Task: estimate the WC result for the neutral point defect $\mathrm{Sr_{i}}$ in intermetallic SrAg$_3$Ga$_2$ (No. 191) (36 atoms/cell).
Answer: average DOS within approximately ±0.4 eV of the Fermi level 0.432 states/eV per atom

Task: estimate the r2SCAN+SOC result for a (001) slab of marcasite-type ruthenium dinitride (film 6.7 angstroms in thickness).
Answer: average DOS within approximately ±0.2 eV of the Fermi level 0.392 states/eV per atom

Q: What does HSE12 give for a (100) slab of YCo$_2$BGe (No. 107) (film 7.4 angstroms in thickness) (remark: doubtful: it includes the strain energy of another functional's geometry)?
A: The surface energy is 2.15 J m⁻².

Q: What does N12 give for a (001) slab of intermetallic Au$_3$Ga$_2$Al (No. 59) (film 10.5 angstroms in thickness)?
A: The average DOS within approximately ±0.2 eV of the Fermi level is 0.265 states/eV per atom.

Task: estimate the HSE06 result for In$_7$P$_6$As (No. 1).
Answer: calculated largest E$_g$ near the Fermi energy 1.333 eV and calculated electronic gap between occupied and empty levels 1.333 eV

Q: What does r2SCAN+rVV10 give for the (111) surface of La2NiGa6 (Fm-3m) (10.2 Å film)?
A: The work function Φ is 3.90 eV.

Q: What does vdW-DF-cx give for Zr substituting for Sc in ScSCl (Pmmn) (1 in 8) (remark: doubtful: it includes the strain energy of another functional's geometry)?
A: The substitution energy E$_{sub}$ is 1.36 eV.

Task: estimate the PBEsol result for the neutral point defect $\mathrm{V_{O}}$ (site 1 of 3) in double perovskite Ca$_2$AlNbO$_6$ (40 atoms per supercell, pure elements as reference).
Answer: ΔE$_f$ 6.53 eV

Q: What does r2SCAN+rVV10 give for Br substituting for Te (site 3 of 3) in Sn2Ge2SeTe3 (Cm) (8.33% Br)?
A: The calculated largest E$_g$ near the Fermi energy is 0.466 eV and the calculated electronic gap between occupied and empty levels is 0.000 eV.

Task: estimate the r2SCAN+SOC result for a freestanding sheet of As$_2$SSe$_2$ (No. 166) (1 monolayer) (remark: doubtful: it includes the strain energy of another functional's geometry).
Answer: formation energy -0.07 eV atom⁻¹

Q: What does HSE06 give for the (100) surface of K2TlPO4 (Imm2) (14.2 Å film)?
A: The calculated minimum direct band gap is 3.618 eV.

Q: What does r2SCAN give for the point defect $\mathrm{Ti_{Al}}$ (site 1 of 2) in barium aluminum tantalate (No. 166) (1-in-4 replacement)?
A: The substitution energy E$_{sub}$ is 0.01 eV.

Q: What does r2SCAN give for the (10-10) surface of Sc3RhAl3Si2 (P-62m) (5.7 Å film)?
A: The calculated band gap E$_g$ is 0.00 eV.

Task: estimate the MS-PBEl result for the (001) surface of LaPtAl (Pnma) (3.9 Å film) (remark: doubtful: it includes the strain energy of another functional's geometry).
Answer: surface energy 0.94 J m⁻²

Task: estimate the N12 result for the point defect $\mathrm{Hg_{In}}$ in V$_4$InC$_2$Sb (No. 187) (1-in-4 replacement).
Answer: average DOS within approximately ±0.4 eV of the Fermi level 0.830 states/eV per atom

Q: What does MACE-MPA-0+D3(BJ) (machine-learned potential) give for the point defect $\mathrm{Si_{Sb}}$ (next to 4 Se and 2 Te) in Bi$_4$Sb$_2$Se$_4$Te$_5$ (No. 1) (1-in-4 replacement)?
A: The substitution energy E$_{sub}$ is 0.53 eV.

Task: estimate the r2SCAN+SOC result for the neutral point defect $\mathrm{V_{Rh}}$ in intermetallic SrCa$_3$Rh (No. 2) (30 atoms per supercell, pure elements as reference) (remark: doubtful: it includes the strain energy of another functional's geometry).
Answer: ΔE$_f$ 1.39 eV

Task: estimate the rVV10 result for Zr$_3$TaSe$_8$ (zirconium tantalum selenide) (No. 12).
Answer: formation energy -1.15 eV atom⁻¹

Q: What does r2SCAN+rVV10 give for a (110) slab of zinc-blende cadmium selenide (film 8.6 angstroms in thickness)?
A: The EA is 4.27 eV.
When CdSe (wurtzite, P63mc) is measured, the electron affinity is 4.95 eV (300 K).

Task: estimate the mBEEF result for a (11$\bar{2}$0) slab of ScCrAs$_2$ (scandium chromium arsenide) (No. 166) (film 7.5 angstroms in thickness).
Answer: magnetization M 0.82 μB per atom

Q: What does r2SCAN give for the neutral point defect $\mathrm{V_{Sn}}$ (13-fold site) in intermetallic Yb$_2$Au$_3$Sn$_2$ (No. 12) (42 atoms per supercell, pure elements as reference)?
A: The ΔE$_f$ is 1.14 eV.

Q: What does r2SCAN give for Al substituting for Hg (site 1 of 2) in Ag3Hg2In3Te8 (P-4) (1 in 4)?
A: The a is 6.535 Å, the lattice constant c is 12.88 Å, the average distance from the impurity site to the 4 nearest atoms is 2.661 Å and the volumetric strain based on volume per atom is -0.165 %.

Task: estimate the HSE06 result for the (0001) surface of MnFe2Ni2 (R-3m) (8.0 Å film) (remark: doubtful: it includes the strain energy of another functional's geometry).
Answer: surface energy 2.20 J m⁻²

Task: estimate the r2SCAN result for the point defect $\mathrm{Cr_{V}}$ (site 1 of 2) in Cs$_2$NaVF$_6$ (cesium sodium vanadium fluoride) (No. 166) (1-in-4 replacement).
Answer: a 6.252 Å, lattice constant c 30.28 Å, average distance from the impurity site to the 6 nearest atoms 1.927 Å and volumetric strain based on volume per atom -0.378 %